MgZn3S3Te (P3m1); r²SCAN+D4; calculated E_gap 0.59 eV